ordered Cd0.75Mg0.25O (Pmmm) by HSE06 → formation energy -1.43 eV per atom
Gd3AlO (P-4m2) by SevenNet-l3i5 (machine-learned potential) → formation energy -1.36 eV per atom
PbGeSi6 (Cm) by r2SCAN+SOC → formation energy 0.16 eV per atom
AgPtSb (F-43m) by r²SCAN → formation energy -0.20 eV per atom
Ag3C3N3Te2S (Cm) by PBEsol (remark: doubtful: it relaxed to a cell whose proportions differ from the given one's by over 8%) → formation energy 0.40 eV per atom
HfMnCoGe (F-43m) by r²SCAN → formation energy -0.20 eV per atom
Zr4Ta4SiGe3 (Amm2) by PBEsol (remark: doubtful: it relaxed to a cell whose proportions differ from the given one's by over 8%) → formation energy -0.72 eV per atom
Cs3SO4Cl (P-43m) by PBEsol → formation energy -1.87 eV per atom
ordered Mg0.5Cd0.5SnP2 (I-4) by r2SCAN+SOC → formation energy -0.30 eV per atom
HfZrTiTe6 (P312) by LDA → formation energy -0.80 eV per atom
YScIn2N4 (P4mm) by HSE06 → formation energy -0.81 eV per atom
CaRh3SnGe (P-6m2) by LDA (remark: doubtful: it includes the strain energy of another functional's geometry) → formation energy -0.62 eV per atom
MgLaAgSiGe (C2221) by r²SCAN → formation energy -0.54 eV per atom
TaNbMo (Imma) by SevenNet-0 (machine-learned potential) → formation energy -0.04 eV per atom
Cs2TaSI5 (I4mm) by MACE-MPA-0 (machine-learned potential) → formation energy -1.16 eV per atom
ordered CuBTe1.5S0.5 (C2) by PBEsol → formation energy 0.04 eV per atom
LuSi (lutetium monosilicide) (Cmcm) by optB88-vdW → formation energy -0.77 eV per atom
Tl2SeSO5 (P1) by PBEsol → formation energy -0.96 eV per atom
Ti2Ru (P-3m1) by PBEsol → formation energy -0.47 eV per atom
CrCo8 (I4/mmm) by optB88-vdW (remark: doubtful: it includes the strain energy of another functional's geometry) → formation energy 0.04 eV per atom
Ta3RuCd2 (P4/mmm) by r2SCAN+D3(BJ) → formation energy 0.11 eV per atom
Ba2CdBi2 (Cmc2_1) by r²SCAN → formation energy -0.96 eV per atom
Ti4N5 (I4/m) by PET-OMat-S (machine-learned potential) → formation energy -1.55 eV per atom
GaAl2PAs2 (I-4m2) by LDA → formation energy -0.46 eV per atom
SnPbSi (Imm2) by AM05 (remark: doubtful: it includes the strain energy of another functional's geometry) → formation energy 0.29 eV per atom
Hf2N (dihafnium nitride) (R-3m) by WC (remark: doubtful: it includes the strain energy of another functional's geometry) → formation energy -1.26 eV per atom
ZrIrGa5 (P4/mmm) by r2SCAN+SOC → formation energy -0.51 eV per atom
GaAlO3 (R32) by PBEsol → formation energy -2.50 eV per atom
Ba2SrMg2As4 (C2/m) by GAM → formation energy -0.55 eV per atom
MgCdHgCuO4 (Cm) by HSE06 (remark: doubtful: it includes the strain energy of another functional's geometry) → formation energy -1.06 eV per atom
MgHf3N4 (Pm-3m) by OFR2 → formation energy -1.89 eV per atom
Y2SSe2 (C2/m) by r²SCAN → formation energy -2.28 eV per atom